Within HSE, lanthanum yttrium oxide (LaYO3) (space group #155) is found to have a computed largest gap near E_F of 5.360 eV and a computed energy gap between occupied and unoccupied states of 5.360 eV. Within PBE0@PBE, CdZn2S3 (space group #156) is found to have a computed largest gap near E_F of 3.256 eV and a computed energy gap between occupied and unoccupied states of 3.256 eV. Within PBE+D3, SnSi4C5 (space group #160) is found to have a computed largest gap near E_F of 1.055 eV and a computed energy gap between occupied and unoccupied states of 1.055 eV. Within vdW-DF-cx, HfNb17N18 (space group #44) is found to have a computed largest gap near E_F of 0.301 eV and a computed energy gap between occupied and unoccupied states of 0.000 eV.